DFT results

ωB97M-V//ωB97X-D3(BJ) run on the gas-phase dissociative electron attachment e⁻ + Mo(C2H4)(CO)5 → Mo(CO)5⁻ + C2H4 (remark: not checked against measurements) finished: thermochemical threshold E_th(0 K) = -0.59 eV